Computed values

According to r2SCAN meta-GGA, a neutral Cr-on-Sc antisite in ScWCr4 (space group F-43m) (24-atom cell) has a mean density of states in a window of roughly ±0.4 eV centred on EF of 0.728 states/eV per atom, a spin polarization near EF of 18.24 %, a total spin magnetic moment of the cell of 3.69 Bohr magnetons and a highest spin moment of any atom of 3.002 Bohr magnetons.
According to mBEEF, the (110) surface of AgAuSn (space group F-43m) (11.3 Å film) (remark: doubtful: it includes the strain energy of another functional's geometry) has a surface energy σ of 0.69 J m-2.
At the mBEEF level, a 2D sheet of tantalum tungsten tin sulfide (TaW2SnS8) (space group Cm, #8) (2 layers) shows a workfunction of 6.17 eV.
At the r2SCAN meta-GGA level, the (010) surface of chromium molybdenum arsenide (CrMoAs2) (space group Pmc21, #26) (6.2 Å film) shows a surface energy σ of 2.28 J m-2.
According to PBEsol+DMFT, Mn3Co (space group P4/mmm) has a calculated VBM–CBM gap of 0.00 eV.
At the DFT (PBEsol) level, the (100) K2RbH2F surface (space group I4/mmm, #139) (7.9 Å film) shows an EA of 0.88 eV.
At the r2SCAN meta-GGA level, the (100) surface of SrTaIr intermetallic (space group P4/nmm, #129) (9.0 Å film) shows a nearest-neighbor distance averaged over all atoms of 2.787 Å, a vertical distance between the film's topmost and bottommost nuclei of 7.074 Å and a shortest interatomic contact of 2.432 Å.
At the DFT (PBEsol) level, SrCa2Zn3 intermetallic (space group P4/mmm, #123) shows a ΔHf of -0.18 eV per atom.
At the TASK level, Ga2SiTe (space group I-42d, #122) shows a hole conductivity effective mass (directional harmonic mean) of 0.194 m₀.
According to MS0, the (11-20) surface of In3Ga2As4Sb (space group R3m) (4.2 Å film) has an ionisation energy of 5.23 eV.
According to vdW-DF-C09, the (11-20) surface of La2PAs (space group R-3m) (8.5 Å film) has a calculated VBM–CBM gap of 0.17 eV.
According to DFT (PBEsol), RhPtCoAl3 intermetallic (space group P4mm, #99) has a length of lattice vector a of 2.974 Å, a c-axis length of 8.784 Å, a crystal density of 9.357 g/cm³, a nearest-neighbor distance averaged over all atoms of 2.531 Å and a mean interatomic distance between rhodium and its 14 nearest neighbouring atoms of 2.742 Å.